Simulation summary

tetragonal ordered AlSb0.5As0.5 (P-4m2), K on the Al site (KAl), an ordered alloy by DD-RSH-CAM (remark: a charge may not be stable) -> ZPL of the conduction-band-to-defect transition (initial charge state 0) 0.81 eV, lattice relaxation energy for electron capture by the 0 charge state 0.16 eV, avg. phonon energy (e⁻ capture at q = 0) 25 meV, classical energy barrier to non-radiative electron capture by the defect in charge state 0 0.64 eV, E_em (radiative e⁻ capture, initial charge 0) 0.65 eV, emission FWHM at 300 K for electron capture in charge state 0 0.22 eV
cubic ordered In0.25Al0.75P (P-43m), Nb on the In site (NbIn), an ordered alloy by r²SCAN with HSE06 band edges -> ZPL of the conduction-band-to-defect transition (initial charge state +1) 1.38 eV, lattice relaxation energy for electron capture by the +1 charge state 0.15 eV, avg. phonon energy (e⁻ capture at q = +1) 43 meV, lower-bound Huang-Rhys factor for capture of an electron by the defect with charge +1 3.5, classical energy barrier to non-radiative electron capture by the defect in charge state +1 2.53 eV, emission FWHM at 300 K for electron capture in charge state +1 0.23 eV